DFT results

alpha-Al₂O₃ (space group R3̄c), H interstitial paired with C incorporated on the Al sublattice, charge 0, atom: Al with 6 O at 1.77 to 2.23 Å, 2.7 Å from the defect by DFT-r2SCAN → Bader charge of Al (ground state) 2.51 e, change in the Bader charge of Al (from the perfect crystal) 0.00 e